crystal & case & functional & remark & result \\
\hline
amorphous In-Ga-Zn oxide (In:Ga:Zn = 4:1:1) & O atom (bonded to 3 In and 1 Ga; 2.66 Å from the defect) at an O vacancy with one H 2.9 Å away (charge -1; as H on metal; the missing O was bonded to 3 In and 1 Zn; the metals nearest to the vacant site are In at 1.9 Å, In at 2.1 Å, Zn at 2.2 Å, In at 2.2 Å and In at 3.6 Å) & r²SCAN & such values missed their lab check; a learned potential made the glass; it may ionize in a larger cell; metals trap two of the electrons, and in HSE06 such forms are almost never as stable as charge +1 & electric quadrupole coupling constant C_Q of the O-17 nucleus 3.18 MHz; EFG tensor asymmetry 0.01 \\
amorphous Ga-Zn oxide (Ga:Zn = 2:1) & O atom (bonded to 3 Ga; 2.94 Å from the defect) at an O vacancy holding two H (charge +2; as one H on metal and a hydroxyl; the missing O was bonded to 2 Ga and 2 Zn; nearest metals Ga at 1.9 Å, Zn at 1.9 Å, Ga at 2.4 Å, Zn at 2.5 Å and Zn at 3.3 Å) & r²SCAN & such values missed their lab check; a learned potential made the glass & electric quadrupole coupling constant C_Q of the O-17 nucleus 6.03 MHz; EFG tensor asymmetry 0.36 \\
amorphous In-Ga-Zn-O (In:Ga:Zn = 2:1:1) & O atom (bonded to 2 In, 1 Ga and 1 Zn; 2.54 Å from the defect) at an O vacancy (charge 0; the missing O was bonded to 1 In and 2 Ga; nearest metals In at 1.6 Å, Ga at 1.7 Å, Ga at 2.2 Å, Zn at 3.4 Å and Zn at 3.5 Å) & LAK on r2SCAN geometries & such values missed their lab check; a learned potential made the glass & electric quadrupole coupling constant C_Q of the O-17 nucleus 2.22 MHz \\
amorphous indium gallium oxide with an atomic In:Ga ratio of 2:1 & O atom (bonded to 1 In and 2 Ga at 1.89 to 2.13 Å), defect-free, quenched sample 6 & r2SCAN with semicore states & such values missed their lab check; a learned potential made the glass & electric quadrupole coupling constant C_Q of the O-17 nucleus 4.70 MHz \\
amorphous In-Ga-Zn-O (In:Ga:Zn = 3:1:1) & O atom (bonded to 4 In; 2.70 Å from the defect) at interstitial H (charge +1; as a hydroxyl; nearest metals In at 2.4 Å, Zn at 2.6 Å, In at 2.6 Å, In at 2.9 Å and Ga at 3.0 Å) & r²SCAN & such values missed their lab check; a learned potential made the glass & electric quadrupole coupling constant C_Q of the O-17 nucleus -1.97 MHz; EFG tensor asymmetry 0.87 \\
amorphous In-Ga-Zn-O (In:Ga:Zn = 3:2:1) & O atom (bonded to 3 In and 1 Zn; 2.63 Å from the defect) at an O vacancy holding one H (charge -1; as H on metal; the missing O was bonded to 4 In; nearest metals In at 1.9 Å, In at 2.1 Å, In at 2.4 Å, In at 2.9 Å and Ga at 3.5 Å) & HSE06 on r2SCAN geometries & such values missed their lab check; a learned potential made the glass; it may ionize in a larger cell; metals trap two of the electrons, and in HSE06 such forms are almost never as stable as charge +1 & electric quadrupole coupling constant C_Q of the O-17 nucleus 3.97 MHz \\
amorphous Ga-Zn oxide (Ga:Zn = 1:5) & O atom (bonded to 1 Ga and 2 Zn; 2.43 Å from the defect) at an O vacancy (charge +2; the missing O was bonded to 4 Zn; nearest metals Zn at 2.0 Å, Zn at 2.2 Å, Zn at 2.6 Å, Zn at 2.9 Å and Zn at 3.3 Å) & LAK on r2SCAN geometries & such values missed their lab check; a learned potential made the glass & electric quadrupole coupling constant C_Q of the O-17 nucleus 4.09 MHz \\
amorphous indium zinc oxide with an atomic In:Zn ratio of 2:1 & O atom (bonded to 4 In; 2.98 Å from the defect) at an O vacancy (charge 0; the missing O was bonded to 3 In; nearest metals In at 1.7 Å, In at 2.3 Å, In at 2.5 Å, In at 3.0 Å and In at 3.2 Å) & r²SCAN & such values missed their lab check; a learned potential made the glass; the structure isn't a minimum in HSE06 & electric quadrupole coupling constant C_Q of the O-17 nucleus -2.57 MHz; EFG tensor asymmetry 0.33 \\
amorphous In-Ga-Zn-O (In:Ga:Zn = 2:1:3) & O atom (bonded to 1 In and 3 Zn; 3.32 Å from the defect) at an O vacancy (charge 0; the missing O was bonded to 2 In and 1 Zn; nearest metals In at 1.7 Å, In at 2.2 Å, Zn at 2.4 Å, In at 3.0 Å and In at 3.1 Å) & LAK on r2SCAN geometries & such values missed their lab check; a learned potential made the glass & electric quadrupole coupling constant C_Q of the O-17 nucleus -1.65 MHz \\
amorphous indium gallium oxide with an atomic In:Ga ratio of 1:2 & O atom (bonded to 2 In and 1 Ga; 2.88 Å from the defect) at an O vacancy (charge 0; the missing O was bonded to 2 In and 1 Ga; nearest metals In at 1.6 Å, Ga at 1.8 Å, In at 2.7 Å, Ga at 3.0 Å and Ga at 3.3 Å) & HSE06 on r2SCAN geometries & such values missed their lab check; a learned potential made the glass & electric quadrupole coupling constant C_Q of the O-17 nucleus 6.08 MHz \\
amorphous In-Ga-Zn oxide (In:Ga:Zn = 1:4:1) & O atom (bonded to 1 In and 2 Zn at 1.91 to 1.99 Å), defect-free, quenched sample 3 & r2SCAN with semicore states & such values missed their lab check; a learned potential made the glass & electric quadrupole coupling constant C_Q of the O-17 nucleus 5.71 MHz \\
amorphous In-Ga-Zn-O (In:Ga:Zn = 1:2:1) & O atom (bonded to 1 In and 2 Ga; 1.61 Å from the defect) at interstitial H (charge +1; as a hydroxyl; nearest metals Ga at 2.4 Å, Ga at 2.5 Å, In at 2.6 Å, Ga at 2.7 Å and In at 3.0 Å) & r²SCAN & such values missed their lab check; a learned potential made the glass & electric quadrupole coupling constant C_Q of the O-17 nucleus 3.61 MHz; EFG tensor asymmetry 0.41 \\
Ga2O3 in the amorphous phase & O atom (bonded to 3 Ga; 2.66 Å from the defect) at an O vacancy (charge 0; the missing O was bonded to 4 Ga; nearest metals Ga at 1.2 Å, Ga at 1.7 Å, Ga at 2.2 Å, Ga at 2.5 Å and Ga at 3.5 Å) & HSE06 on r2SCAN geometries & such values missed their lab check; a learned potential made the glass & electric quadrupole coupling constant C_Q of the O-17 nucleus 6.25 MHz \\
amorphous indium gallium oxide with an atomic In:Ga ratio of 3:1 & O atom (bonded to 4 In at 2.10 to 2.33 Å), defect-free, quenched sample 7 & r2SCAN with semicore states & such values missed their lab check; a learned potential made the glass & electric quadrupole coupling constant C_Q of the O-17 nucleus -2.68 MHz \\
amorphous InGaZnO4 cooled from the melt at 3 K/ps & O atom (bonded to 2 In and 1 Ga; 3.64 Å from the defect) at interstitial H (charge -1; as a hydroxyl; nearest metals Ga at 2.4 Å, Ga at 2.4 Å, Zn at 2.6 Å, Ga at 3.2 Å and Ga at 3.3 Å) & HSE06 on r2SCAN geometries & such values missed their lab check; a learned potential made the glass; it may ionize in a larger cell; metals trap two of the electrons, and in HSE06 such forms are almost never as stable as charge +1 & electric quadrupole coupling constant C_Q of the O-17 nucleus 3.99 MHz \\
amorphous In-Ga-Zn-O (In:Ga:Zn = 2:1:2) & O atom (bonded to 3 In and 1 Ga; 3.60 Å from the defect) at interstitial H (charge -1; as a hydroxyl; nearest metals Zn at 2.6 Å, In at 2.6 Å, In at 2.9 Å, In at 2.9 Å and In at 3.0 Å) & LAK on r2SCAN geometries & such values missed their lab check; a learned potential made the glass; it may ionize in a larger cell; metals trap two of the electrons, and in HSE06 such forms are almost never as stable as charge +1 & electric quadrupole coupling constant C_Q of the O-17 nucleus 1.86 MHz \\
amorphous Ga-Zn oxide (Ga:Zn = 5:1) & O atom (bonded to 3 Ga at 1.84 to 2.01 Å) (the lower in coupling of 2 such), defect-free, quenched sample 8 & LAK on r2SCAN geometries & such values missed their lab check; a learned potential made the glass & electric quadrupole coupling constant C_Q of the O-17 nucleus 3.42 MHz \\
amorphous In-Ga oxide (In:Ga = 1:5) & O atom (bonded to 3 Ga; 3.32 Å from the defect) at interstitial H (charge +1; as a hydroxyl; nearest metals Ga at 2.4 Å, Ga at 2.5 Å, Ga at 2.6 Å, Ga at 2.8 Å and Ga at 3.1 Å) & HSE06 on r2SCAN geometries & such values missed their lab check; a learned potential made the glass; includes a lasting rearrangement of the glass & electric quadrupole coupling constant C_Q of the O-17 nucleus 6.61 MHz \\
amorphous In-Ga-Zn-O (In:Ga:Zn = 1:1:2) & O atom (bonded to 2 In, 1 Ga and 1 Zn; 2.46 Å from the defect) at an O vacancy (charge 0; the missing O was bonded to 1 In, 1 Ga and 2 Zn; nearest metals Zn at 1.8 Å, In at 1.9 Å, Zn at 1.9 Å, Ga at 2.5 Å and Zn at 3.4 Å) & HSE06 on r2SCAN geometries & such values missed their lab check; a learned potential made the glass; the sign means little, as η is near 1 & electric quadrupole coupling constant C_Q of the O-17 nucleus 3.15 MHz \\
amorphous gallium zinc oxide with an atomic Ga:Zn ratio of 1:2 & O atom (bonded to 1 Ga and 3 Zn at 1.89 to 2.29 Å), defect-free, quenched sample 4 & LAK on r2SCAN geometries & such values missed their lab check; a learned potential made the glass & electric quadrupole coupling constant C_Q of the O-17 nucleus 2.83 MHz \\
amorphous indium gallium oxide with an atomic In:Ga ratio of 1:1 & O atom (bonded to 3 In; 3.13 Å from the defect) at interstitial H (charge +1; as a hydroxyl; nearest metals Ga at 2.3 Å, Ga at 2.4 Å, Ga at 2.7 Å, Ga at 2.8 Å and In at 2.9 Å) & HSE06 on r2SCAN geometries & such values missed their lab check; a learned potential made the glass & electric quadrupole coupling constant C_Q of the O-17 nucleus 6.31 MHz \\
amorphous gallium zinc oxide with an atomic Ga:Zn ratio of 1:1 & O atom (bonded to 1 Ga and 3 Zn at 1.84 to 2.24 Å), defect-free, quenched sample 4 & r2SCAN with semicore states & such values missed their lab check; a learned potential made the glass; the sign means little, as η is near 1 & electric quadrupole coupling constant C_Q of the O-17 nucleus 3.24 MHz \\
amorphous indium zinc oxide with an atomic In:Zn ratio of 1:2 & O atom (bonded to 1 In and 3 Zn; 3.14 Å from the defect) at an O vacancy holding two H (charge +2; as one H on metal and a hydroxyl; the missing O was bonded to 1 In and 3 Zn; nearest metals Zn at 1.7 Å, In at 1.9 Å, Zn at 2.2 Å, Zn at 2.7 Å and In at 3.3 Å) & HSE06 on r2SCAN geometries & such values missed their lab check; a learned potential made the glass & electric quadrupole coupling constant C_Q of the O-17 nucleus -1.55 MHz \\
amorphous In-Ga-Zn-O (In:Ga:Zn = 1:3:2) & O atom (bonded to 1 In and 2 Ga; 3.02 Å from the defect) at interstitial H (charge -1; as H on metal; nearest metals Ga at 1.6 Å, Zn at 1.8 Å, Ga at 3.1 Å, In at 3.2 Å and Ga at 3.3 Å) & LAK on r2SCAN geometries & such values missed their lab check; a learned potential made the glass; usually not the lowest form at this charge & electric quadrupole coupling constant C_Q of the O-17 nucleus 4.26 MHz \\